Calculated properties

CaNi<sub>4</sub>Sn<sub>6</sub> (I-42m) / r2SCAN-L (remark: doubtful: it includes the strain energy of another functional's geometry) / E<sub>form</sub>: -0.22 eV per atom
Y2Pd2Au (P4/mbm), (100) surface, 3.7 Å film / N12-SX (remark: doubtful) / electronic density of states near the Fermi level (within about 0.2 eV): 0.675 states/eV per atom
Rh<sub>4</sub>NiIn<sub>5</sub> (P4/mmm), (110) face, 4.4 Å thick layer / r2SCAN+rVV10 / electronic density of states near the Fermi level (within about 0.2 eV): 0.584 states/eV per atom
La<sub>2</sub>Ir<sub>4</sub>GaSi<sub>3</sub> (C222), La-site Gd, site fraction 1/6 / DFT (r2SCAN) / electronic density of states near the Fermi level (within about 0.4 eV): 0.509 states/eV per atom / electron spin polarization in an energy window around E<sub>F</sub>: -0.63 % / M<sub>tot</sub> per cell: 7.273 Bohr magnetons / maximum spin magnetic moment on a single atom: 7.129 Bohr magnetons
In<sub>4</sub>Ga<sub>4</sub>Se<sub>7</sub>Te (P1), neutral Se monovacancy (site 7 of 7), relative to the pure elements, supercell of 32 atoms / r2SCAN+D4 (remark: doubtful: it includes the strain energy of another functional's geometry) / ΔE<sub>f</sub>: 2.76 eV
Sc4HfN4 (R-3m), (10-11) surface, 5.5 Å film / HSE03 / E<sub>vac</sub> − E<sub>F</sub>: 3.57 eV
Tl<sub>3</sub>SeF (P2<sub>1</sub>/m), (010) face, 6.3 Å thick layer / hybrid DFT (HSE06) / computed smallest direct gap: 1.698 eV
Mg<sub>4</sub>Rh<sub>3</sub>Ni (R-3m), neutral Rh-on-Ni antisite, 32-atom supercell / HISS / electronic density of states near the Fermi level (within about 0.4 eV): 0.341 states/eV per atom
Sc<sub>4</sub>Co<sub>2</sub>Au (R-3m), (0001) face, 21.3 Å thick layer / DFT (r2SCAN) / surface energy: 1.25 J/m²
SrCd<sub>6</sub>Zn<sub>2</sub>Ag<sub>2</sub> (Amm2) / hybrid DFT (HSE06) / computed band-gap energy: 0.00 eV
ScInTiZnN (Pmmm) / DFT-PBEsol / computed band-gap energy: 0.00 eV
Ba<sub>2</sub>Ag<sub>3</sub>ZnAl<sub>4</sub> (P-4m2), neutral Al monovacancy (site 1 of 3), 30-atom supercell / DFT (r2SCAN) / average outward relaxation of the first-neighbor shell around the defect: 0.059 Å / max. displacement of host atoms: 0.232 Å
CaZn<sub>2</sub>TeO<sub>6</sub> (R3), O-site S (site 1 of 2), site fraction 1/24 / MS1 / computed widest gap in the density of states around E<sub>F</sub>: 2.245 eV / computed E<sub>gap</sub> (HOMO-LUMO): 2.245 eV
Sc<sub>2</sub>Ge (P4/nmm), Ge-site Bi, site fraction 1/8 / optB88-vdW / electronic density of states near the Fermi level (within about 0.4 eV): 0.887 states/eV per atom
W3MoS6Se2 (P-6m2), neutral S vacancy (site 3 of 3), 36-atom cell, from the pure elements / DFT (r2SCAN) (remark: doubtful: it includes the strain energy of another functional's geometry) / ΔE<sub>f</sub>: 3.10 eV
CsAlSe2 (C2/c), (100) surface, 10.6 Å film / SevenNet-l3i5 (machine-learned potential) / surface energy: 0.12 J/m²